First-principles data

We ran r2SCAN on monoclinic Sc$_{2}$RhSi$_{2}$ (C2/m, no. 12) and found that its E$_{f}$ is -1.0 eV per atom. When tetragonal K$_{2}$ReCl$_{6}$ (P4/mnc, no. 128) is calculated with r²SCAN+rVV10, the E$_{f}$ is -1.6 eV per atom. Experiment gives K2ReCl6 (Fm-3m) a formation enthalpy of -1333 kJ/mol, or -1.535 eV/atom. When rhombohedral DyTmCO (R3m, no. 160) is calculated with r2SCAN, the E$_{f}$ is -2.0 eV per atom. We ran r2SCAN on rhombohedral ordered ZnTe$_{0.8}$S$_{0.2}$ (R3m, no. 160) and found that its E$_{f}$ is -0.6 eV per atom. When hexagonal Fe(OH)$_{3}$ (P6$_{3}$, no. 173) is calculated with r2SCAN, the E$_{f}$ is -1.2 eV per atom. In experiments on Fe(OH)3 (phase not stated), the formation enthalpy is -197 kcal/mol (298 K, precipitated). We ran r2SCAN on triclinic Tl$_{2}$CrTiCl$_{6}$ (P1, no. 1) and found that its E$_{f}$ is -1.4 eV per atom. We ran HSEsol on rhombohedral Sr$_{2}$AsCl (R$\bar{3}$m, no. 166) and found that its E$_{f}$ is -1.9 eV per atom. When hexagonal Au$_{2}$InSn$_{2}$ (P6$_{3}$mc, no. 186) is calculated with r2SCAN, the E$_{f}$ is -0.2 eV per atom. When Au2Sc3F15 (P-1) is calculated with r²SCAN+rVV10, the E$_{f}$ is -3.0 eV per atom. When monoclinic CsTl$_{4}$I$_{5}$ (C2/m, no. 12) is calculated with PBE, the E$_{f}$ is -0.8 eV per atom. We ran r²SCAN+rVV10 on orthorhombic KCaI$_{3}$ (Cmcm, no. 63) and found that its E$_{f}$ is -1.8 eV per atom. When triclinic CuZr$_{3}$S$_{6}$ (P1, no. 1) is calculated with r2SCAN, the E$_{f}$ is -1.6 eV per atom. We ran r²SCAN+rVV10 on rhombohedral PbSe (R3, no. 146) and found that its E$_{f}$ is -0.5 eV per atom. When PbSe (Fm-3m) is measured, the formation enthalpy is -102.9 kJ/mol (298 K). When KCuNiF6 (F-43m) is calculated with r2SCAN, the E$_{f}$ is -2.2 eV per atom. When orthorhombic Sr$_{4}$CuO$_{5}$ (Cmcm, no. 63) is calculated with r2SCAN, the E$_{f}$ is -2.6 eV per atom. We ran r2SCAN on tetragonal BaIr$_{2}$Ge$_{5}$ (P4mm, no. 99) and found that its E$_{f}$ is -0.4 eV per atom. When tetragonal LaOs$_{4}$B$_{4}$ (P4$_{2}$/n, no. 86) is calculated with r2SCAN, the E$_{f}$ is -0.4 eV per atom. When tetragonal VO$_{2}$ (I4/m, no. 87) is calculated with r²SCAN+U, the E$_{f}$ is -2.4 eV per atom. As measured, VO2 (II) has a formation enthalpy of -721 kJ/mol (298 K). We ran r2SCAN on monoclinic RbAu$_{2}$TaSe$_{4}$ (P2, no. 3) and found that its E$_{f}$ is -0.7 eV per atom. When RhPtSi2 (P21/m) is calculated with r2SCAN, the E$_{f}$ is -0.8 eV per atom. When cubic Fe$_{9}$Rh$_{3}$Si$_{4}$ (P$\bar{4}$3m, no. 215) is calculated with PBE, the E$_{f}$ is -0.4 eV per atom. We ran PBE on rhombohedral Si$_{3}$As$_{4}$O$_{12}$ (R3, no. 146) and found that its E$_{f}$ is -1.9 eV per atom. When monoclinic LiGd$_{2}$SbO$_{6}$ (P2$_{1}$/c, no. 14) is calculated with PBE, the E$_{f}$ is -2.6 eV per atom. When hexagonal ScZrS$_{2}$ (P6$_{3}$/mmc, no. 194) (spin-restricted) is calculated with r2SCAN, the E$_{f}$ is -1.9 eV per atom. When monoclinic CaSbS$_{2}$Br (C2/m, no. 12) is calculated with rev-vdW-DF2, the E$_{f}$ is -1.2 eV per atom. We ran r²SCAN+U on monoclinic CoMn(SeO$_{3}$)$_{2}$ (P2$_{1}$/c, no. 14) and found that its E$_{f}$ is -1.3 eV per atom. We ran r²SCAN+rVV10 on monoclinic RbGaRu$_{2}$O$_{6}$ (P2$_{1}$/m, no. 11) and found that its E$_{f}$ is -1.5 eV per atom. When monoclinic CsBaAs$_{2}$P$_{5}$ (P2$_{1}$, no. 4) is calculated with PBEsol, the E$_{f}$ is -0.5 eV per atom. We ran r2SCAN on cubic NaGdCu$_{6}$O$_{8}$ (Pm$\bar{3}$, no. 200) and found that its E$_{f}$ is -1.3 eV per atom. When rhombohedral PbSnTe$_{2}$ (R$\bar{3}$m, no. 166) is calculated with r²SCAN+rVV10, the E$_{f}$ is -0.4 eV per atom. When rhombohedral RbSnCl$_{3}$ (R3c, no. 161) is calculated with HSEsol, the E$_{f}$ is -1.5 eV per atom. We ran r2SCAN on cubic CmFe$_{4}$P$_{12}$ (Im$\bar{3}$, no. 204) and found that its E$_{f}$ is -0.5 eV per atom.